Si4TaTi3 (Pmmm) by PW91 -> density of states within about 0.2 eV of the Fermi level 0.577 states/eV per atom
C2MoSi (P-4m2), biaxially strained by +3% in the (001) plane, cell otherwise fixed by AM05 -> density of states within about 0.2 eV of the Fermi level 0.651 states/eV per atom, mean Fermi velocity 4.006 10⁵ m/s, energy relative to the unstrained cell 27.46 meV/atom, mean in-plane stress, positive in tension 11.92 GPa
Ge2Zn3 (P4/mbm), in the unit cell of Hf3Ge2 by r²SCAN (remark: doubtful) -> density of states within about 0.2 eV of the Fermi level 0.436 states/eV per atom
Ga2NP (P-3m1) by LDA (VWN) -> density of states within about 0.2 eV of the Fermi level 0.335 states/eV per atom, mean Fermi velocity 8.867 10⁵ m/s